GaAl3PAs3 [P3m1] / HSE06 / calculated widest gap near the Fermi level: 2.067 eV / calculated gap between filled and empty levels: 2.067 eV